Computed values

hybrid DFT (HSE06) gives a nearest-neighbor Va(B)–H(i) pair in zinc-blende BN (charge -1, spin 1/2, about Cs symmetry, nucleus: B with 4 N at 1.49 to 1.60 Å, 3.06 Å from the atom with the most spin, mean of 2 alike) (remark: in a test radical the isotropic part was over 25% off the all-electron value) an isotropic ¹¹B hyperfine coupling constant of -3.08 MHz and an axial part b of the boron-11 hyperfine tensor (where A∥ = a + 2b) of 0.63 MHz.